formula	space group	case	method	electron band mass [m0]
Sr₂HfTiO₆	P4/mmm, no. 123	-2% uniaxial strain parallel to [100]	GGA-PBEsol	0.59